formula  system  method  remark  result
bare tungsten(110)  reaction SiH2I2 → SiH2I* + I* at a full inhibitor layer of aniline (bound by aniline → C6H6N* + ½ H2; 2.0 per nm²), less one molecule per cell,, 1.48 nm² cell  r2SCAN+rVV10  not checked against measurements; other bonds change too  reaction energy with the products still adsorbed, referenced to the separated reactants -5.40 eV
reaction Ti(N(CH3)2)3Cp(NH)* → Ti(N(CH3)2)2Cp(NH)* + N(CH3)2* on N/Ti-terminated TiN(100)  -  optB88-vdW//rev-vdW-DF2  this method puts whole depositions too far uphill  reaction energy with each species adsorbed separately -1.35 eV